DFT results

[r²SCAN+rVV10] a 5-atom Ag cluster on β-Si3N4(10-10) with 4.5 NH2 and 4.5 NH per nm², lowest heaped or upright form: shortest Ag-Ag distance within the cluster = 2.56 Å, shortest distance to a surface N atom = 2.28 Å, net Bader charge on the cluster = -0.15 e, net Hirshfeld spin moment on the cluster = 0.8 μB, adhesion energy against the free cluster frozen in this shape (positive if bound) = 3.57 eV